First-principles data

Formula; System; Theory; Average Fermi velocity [×10⁵ m/s]
Ti2Ni-type Mg2Pd; structure optimized with r2SCAN; HSE06; 7.28